Computed values

* α-aluminium oxide, Sc_Al, charge +1, spin 1/2, about C1 symmetry, nucleus: Sc with 6 O at 1.98 to 2.12 Å, part of the defect, 4.29 Å from the atom with the most spin: DD-PBE0 on HSE06 geometries (remark: not checked against measurements) quadrupole coupling eQVzz/h of ⁴⁵Sc -18.5 MHz
* polar orthorhombic hafnium dioxide in Pca21, Sc_Hf, charge 0, spin 1/2, about C1 symmetry, nucleus: Sc with 7 O at 2.11 to 2.31 Å, part of the defect, 2.16 Å from the atom with the most spin: PBEsol on HSE06 geometries (remark: not checked against measurements; a lower, rearranged state exists; the electron may be partly the host's own) quadrupole coupling eQVzz/h of ⁴⁵Sc 7.77 MHz
* zircon-type hafnium orthosilicate, Sc_Hf, charge +1, spin 1, about C1 symmetry, nucleus: Sc with 8 O at 2.05 to 2.77 Å, part of the defect, 2.29 Å from the atom with the most spin: DD-PBE0 on HSE06 geometries (remark: not checked against measurements; a lower, rearranged state exists) quadrupole coupling eQVzz/h of ⁴⁵Sc -17.6 MHz
* 4H-silicon carbide in P63mc, (Sc_Si–B_Si) defect complex, 4H polytype, charge -1, spin 1/2, on the hexagonal site of Si and the quasi-cubic site of Si, about Cs symmetry, nucleus: Sc with 5 C at 2.09 to 2.81 Å, part of the defect, 2.15 Å from the atom with the most spin: HSE06 hybrid DFT (remark: not checked against measurements) quadrupole coupling eQVzz/h of ⁴⁵Sc 14.6 MHz, field-gradient asymmetry η 0.55
* baddeleyite (zirconium oxide), (Sc_Zr–Cl_O) defect complex, charge -1, spin 1/2, on the O site with 3 Zr at a mean 2.09 Å, about C1 symmetry, nucleus: Sc with 6 O at 2.03 to 2.61 Å and 1 Cl at 2.40 Å, part of the defect, 4.63 Å from the atom with the most spin: PBEsol on HSE06 geometries (remark: not checked against measurements) quadrupole coupling eQVzz/h of ⁴⁵Sc -16.3 MHz
* ordered Hf0.5Zr0.5O2 in Pc, (W_Hf–Sc_Hf) defect complex, polar orthorhombic phase, Hf and Zr in alternate (001) planes, charge 0, spin 1/2, about C1 symmetry, nucleus: Sc with 7 O at 2.06 to 2.49 Å, part of the defect, 3.57 Å from the atom with the most spin: PBEsol on HSE06 geometries (remark: not checked against measurements) quadrupole coupling eQVzz/h of ⁴⁵Sc -15.3 MHz
* magnesia (MgO), (Sc_Mg–Al_Mg) defect complex, charge +1, spin 1/2, about C2v symmetry, nucleus: Sc with 6 O at 2.13 to 2.20 Å, part of the defect and with the most spin: DD-PBE0 on HSE06 geometries (remark: not checked against measurements) quadrupole coupling eQVzz/h of ⁴⁵Sc 7.57 MHz